crystal  symmetry  method  ΔE$_{f}$ [eV per atom]
MgAl2Po4  I-4  r2SCAN+rVV10  -0.4
Ba$_{3}$Ag$_{4}$As$_{4}$  Immm  r2SCAN meta-GGA  -0.7